Simulation summary

With r2SCAN+D3(BJ)-ATM+SOC, we obtain for La1 Mg1 Pd1 Si2 (100) [I-4m2, tetragonal] (slab thickness = 6.3 Å) an electron work function of 3.89 eV. With HSE06, we obtain for Ag1 Pd2 Sb1 (110) [Fm-3m, cubic] (slab thickness = 4.6 Å) a calculated electronic band gap of 0.00 eV. With PBEsol+DMFT, we obtain for Ag1 Au1 Co1 Sn2 [P3m1, trigonal] a largest persistent d-electron local moment in the paramagnet of 0.238 μB, a maximum short-time (τ = 0) d-shell moment of 1.404 μB and a quasiparticle mass renormalization of 1.378. Calculations on Sb substituting for P in Ni5InP [P4/mmm] (1 in 4) with SCAN+rVV10 (remark: doubtful: the average over energy may be far from the value at the Fermi level itself, and can even change the other way) yield a near-Fermi-level density of states (DOS, window half-width ≈ 0.4 eV) of 0.427 states/eV per atom.